Crystal & Symmetry & Method & Remark & Result & measured \\
\hline
cubic ThMn$_4$Cu$_3$O$_{12}$ & Im$\bar{3}$, cubic & DFT-r2SCAN & - & site magnetic moment (max.) 2.95 Bohr magnetons; net magnetization 0.65 T; modulus of the electron spin polarization P(E$_F$) 100 % & saturation moment per atom 0.47 μB (perovskite-like, powder, neutron diffraction) \\
monoclinic VMgF$_5$ & C2/c, monoclinic & r2SCAN+U & - & site magnetic moment (max.) 1.51 Bohr magnetons; net magnetization 0.00 T; magnetic energy difference ΔE = E$_{other}$ − E$_{FM}$ (lowest-energy other order) -2 meV per magnetic atom & - \\
orthorhombic Co$_5$Mn & Cmmm, orthorhombic & DFT-r2SCAN & - & site magnetic moment (max.) 3.32 Bohr magnetons; net magnetization 2.20 T; modulus of the electron spin polarization P(E$_F$) 63 %; magnetic energy difference ΔE = E$_{other}$ − E$_{FM}$ (lowest-energy other order) 180.6 meV per magnetic atom & - \\
tetragonal CrCuTeO$_6$ & P4$_2$nm, tetragonal & DFT-r2SCAN & - & site magnetic moment (max.) 2.14 Bohr magnetons; net magnetization 0.13 T; magnetic energy difference ΔE = E$_{other}$ − E$_{FM}$ (lowest-energy other order) -91 meV per magnetic atom & - \\
monoclinic WScO$_4$ & P2/c, monoclinic & r2SCAN+U & - & site magnetic moment (max.) 0.40 Bohr magnetons; net magnetization 0.00 T; magnetic energy difference ΔE = E$_{other}$ − E$_{FM}$ (lowest-energy other order) -10 meV per magnetic atom & - \\
orthorhombic Pt$_3$CoO$_6$ & Cmmm, orthorhombic & DFT-HSE06 & the magnetic order is undecided & site magnetic moment (max.) 2.68 Bohr magnetons; net magnetization 0.00 T; magnetic energy difference ΔE = E$_{other}$ − E$_{FM}$ (lowest-energy other order) 0.0 meV per magnetic atom & - \\
Sr6FeRh3O12 & R32 & r2SCAN+U & the magnetic order is undecided & site magnetic moment (max.) 3.96 Bohr magnetons; net magnetization 0.20 T; magnetic energy difference ΔE = E$_{other}$ − E$_{FM}$ (lowest-energy other order) -1 meV per magnetic atom & - \\
Mn2CoB2 & Cmmm & DFT-r2SCAN & - & site magnetic moment (max.) 2.71 Bohr magnetons; net magnetization 1.76 T; modulus of the electron spin polarization P(E$_F$) 53 %; magnetic energy difference ΔE = E$_{other}$ − E$_{FM}$ (lowest-energy other order) 52 meV per magnetic atom & - \\
CeCrN2 & #14 & DFT-r2SCAN & - & site magnetic moment (max.) 2.19 Bohr magnetons; net magnetization 0.00 T; magnetic energy difference ΔE = E$_{other}$ − E$_{FM}$ (lowest-energy other order) -245 meV per magnetic atom & - \\
tetragonal Fe$_2$Zn$_2$OTe$_3$ & P$\bar{4}$m2, tetragonal & DFT-r2SCAN & - & site magnetic moment (max.) 3.19 Bohr magnetons; net magnetization 0.00 T; magnetic energy difference ΔE = E$_{other}$ − E$_{FM}$ (lowest-energy other order) -209 meV per magnetic atom & - \\
alpha-FeSO$_4$ & Cmcm, orthorhombic & r2SCAN+U & - & site magnetic moment (max.) 3.46 Bohr magnetons; net magnetization 0.00 T; magnetic energy difference ΔE = E$_{other}$ − E$_{FM}$ (lowest-energy other order) -6 meV per magnetic atom & ordered moment 4.1 μB (CrVO4 type, for Fe) \\
hexagonal Nb$_3$PdS$_6$ & P6$_3$22, hexagonal & DFT-r2SCAN & the magnetic order is undecided & site magnetic moment (max.) 0.14 Bohr magnetons; net magnetization 0.00 T; modulus of the electron spin polarization P(E$_F$) 0.00 %; magnetic energy difference ΔE = E$_{other}$ − E$_{FM}$ (lowest-energy other order) -1 meV per magnetic atom & - \\
Sc2BeSi & P21/m & DFT-r2SCAN & - & site magnetic moment (max.) 0.14 Bohr magnetons; net magnetization 0.09 T; modulus of the electron spin polarization P(E$_F$) 20 %; magnetic energy difference ΔE = E$_{other}$ − E$_{FM}$ (lowest-energy other order) 8 meV per magnetic atom & - \\
cubic V$_2$Er$_2$O$_7$ & Fd$\bar{3}$m, cubic & DFT-r2SCAN & 4f moments left out & site magnetic moment (max.) 0.83 Bohr magnetons; net magnetization 0.19 T; modulus of the electron spin polarization P(E$_F$) 100 %; magnetic energy difference ΔE = E$_{other}$ − E$_{FM}$ (lowest-energy other order) 10 meV per magnetic atom & - \\
orthorhombic FeGe$_3$ & Cmce, orthorhombic & DFT-r2SCAN & - & site magnetic moment (max.) 1.83 Bohr magnetons; net magnetization 0.00 T; modulus of the electron spin polarization P(E$_F$) 0.00 %; magnetic energy difference ΔE = E$_{other}$ − E$_{FM}$ (lowest-energy other order) -29 meV per magnetic atom & - \\
monoclinic Cu$_2$FeO$_5$B & P2$_1$/c, monoclinic & DFT-HSE06 & - & site magnetic moment (max.) 4.05 Bohr magnetons; net magnetization 0.00 T; magnetic energy difference ΔE = E$_{other}$ − E$_{FM}$ (lowest-energy other order) -29 meV per magnetic atom & - \\
orthorhombic AgCo$_2$La$_2$ & Cmmm, orthorhombic & DFT-r2SCAN & - & site magnetic moment (max.) 1.54 Bohr magnetons; net magnetization 0.00 T; modulus of the electron spin polarization P(E$_F$) 0.00 %; magnetic energy difference ΔE = E$_{other}$ − E$_{FM}$ (lowest-energy other order) -29 meV per magnetic atom & - \\
triclinic MnSb$_2$F$_{12}$ & P$\bar{1}$, triclinic & r2SCAN+rVV10 & the magnetic order is undecided & site magnetic moment (max.) 4.25 Bohr magnetons; net magnetization 0.29 T; magnetic energy difference ΔE = E$_{other}$ − E$_{FM}$ (lowest-energy other order) -1 meV per magnetic atom & - \\
tetragonal AlCo$_4$ & I4/m, tetragonal & DFT-r2SCAN & - & site magnetic moment (max.) 1.73 Bohr magnetons; net magnetization 1.34 T; modulus of the electron spin polarization P(E$_F$) 51 %; magnetic energy difference ΔE = E$_{other}$ − E$_{FM}$ (lowest-energy other order) 100 meV per magnetic atom & - \\
cubic TiGa$_3$N$_4$ & Pm$\bar{3}$m, cubic & DFT-r2SCAN & the magnetic order is undecided & site magnetic moment (max.) 0.53 Bohr magnetons; net magnetization 0.11 T; modulus of the electron spin polarization P(E$_F$) 64 %; magnetic energy difference ΔE = E$_{other}$ − E$_{FM}$ (lowest-energy other order) 0.0 meV per magnetic atom & - \\
rhombohedral MoVTi$_3$ & R3m, rhombohedral & DFT-r2SCAN & - & site magnetic moment (max.) 1.56 Bohr magnetons; net magnetization 0.00 T; modulus of the electron spin polarization P(E$_F$) 0.00 %; magnetic energy difference ΔE = E$_{other}$ − E$_{FM}$ (lowest-energy other order) -5 meV per magnetic atom & - \\
tetragonal TaHf$_4$ScGe$_4$ & P4/m, tetragonal & DFT-r2SCAN & - & site magnetic moment (max.) 0.15 Bohr magnetons; net magnetization 0.05 T; modulus of the electron spin polarization P(E$_F$) 12 % & - \\
tetragonal Co$_9$LaSi$_4$ & I4/mcm, tetragonal & DFT-r2SCAN & - & site magnetic moment (max.) 1.66 Bohr magnetons; net magnetization 0.68 T; modulus of the electron spin polarization P(E$_F$) 45 %; magnetic energy difference ΔE = E$_{other}$ − E$_{FM}$ (lowest-energy other order) 21 meV per magnetic atom & - \\
tetragonal Pd$_6$FeTa & P4/mmm, tetragonal & DFT-r2SCAN & - & site magnetic moment (max.) 3.56 Bohr magnetons; net magnetization 0.39 T; modulus of the electron spin polarization P(E$_F$) 40 %; magnetic energy difference ΔE = E$_{other}$ − E$_{FM}$ (lowest-energy other order) 11 meV per magnetic atom & - \\
Na3Cu(CO3)(PO4) & P21/m & r2SCAN+U & - & site magnetic moment (max.) 0.73 Bohr magnetons; net magnetization 0.00 T; magnetic energy difference ΔE = E$_{other}$ − E$_{FM}$ (lowest-energy other order) -9 meV per magnetic atom & - \\
PtMn$_3$N antiperovskite & - & DFT-r2SCAN & - & site magnetic moment (max.) 3.39 Bohr magnetons; net magnetization 0.00 T; modulus of the electron spin polarization P(E$_F$) 0.00 %; magnetic energy difference ΔE = E$_{other}$ − E$_{FM}$ (lowest-energy other order) -109 meV per magnetic atom & - \\
trigonal Co$_2$BiO$_6$ & P$\bar{3}$1m, trigonal & DFT-r2SCAN & the magnetic order is undecided & site magnetic moment (max.) 0.43 Bohr magnetons; net magnetization 0.17 T; modulus of the electron spin polarization P(E$_F$) 72 %; magnetic energy difference ΔE = E$_{other}$ − E$_{FM}$ (lowest-energy other order) 4 meV per magnetic atom & - \\
NbCoAs & Pnma & r2SCAN+rVV10 & - & site magnetic moment (max.) 0.83 Bohr magnetons; net magnetization 0.23 T; modulus of the electron spin polarization P(E$_F$) 6 %; magnetic energy difference ΔE = E$_{other}$ − E$_{FM}$ (lowest-energy other order) 23 meV per magnetic atom & - \\
trigonal CuCoMnGe$_2$ & P3m1, trigonal & DFT-r2SCAN & - & site magnetic moment (max.) 3.54 Bohr magnetons; net magnetization 0.00 T; modulus of the electron spin polarization P(E$_F$) 0.00 %; magnetic energy difference ΔE = E$_{other}$ − E$_{FM}$ (lowest-energy other order) -35 meV per magnetic atom & - \\
rhombohedral NiFe$_3$Si & R3m, rhombohedral & DFT-r2SCAN & - & site magnetic moment (max.) 2.94 Bohr magnetons; net magnetization 1.66 T; modulus of the electron spin polarization P(E$_F$) 1 %; magnetic energy difference ΔE = E$_{other}$ − E$_{FM}$ (lowest-energy other order) 26 meV per magnetic atom & - \\
tetragonal Al$_4$Co$_5$Ge & P4/mmm, tetragonal & DFT-r2SCAN & the magnetic order is undecided & site magnetic moment (max.) 0.82 Bohr magnetons; net magnetization 0.00 T; modulus of the electron spin polarization P(E$_F$) 0.00 % & - \\
FePd12Sn3 & P4/mmm & DFT-r2SCAN & the magnetic order is undecided & site magnetic moment (max.) 3.64 Bohr magnetons; net magnetization 0.22 T; modulus of the electron spin polarization P(E$_F$) 27 %; magnetic energy difference ΔE = E$_{other}$ − E$_{FM}$ (lowest-energy other order) 3 meV per magnetic atom & - \\